DFT results

With r²SCAN, we obtain for Ga4InPN3Sb (space group Cm) (remark: doubtful: the cell and its end members may not have kept one structure) an InGa4P4Sb–InGa4N4Sb mixing energy (Imm2 endmembers as reference) of 100.6 meV/atom. Calculations on Ga4InP3NSb (space group Cm) with WC (remark: doubtful: it includes the strain energy of another functional's geometry) yield an InGa4P4Sb–InGa4N4Sb mixing energy (Imm2 endmembers as reference) of 74.59 meV/atom.